Computed values

compound  system  method  on-site magnetic moment of the solute [μB]  difference in total spin moment between the defective and perfect supercells, M(defect) − M(perfect) [μB]
fcc cobalt  Pd on a lattice site (Pd_Co)  DFT-PBEsol  0.3  -1.4